First-principles data

Task: estimate the r2SCAN meta-GGA result for KMn2AsS (space group I4mm).
Answer: mass density 3.71 g cm⁻³, energy above the convex hull of competing phases -20 meV per atom and cohesive energy E_c 3.56 eV/atom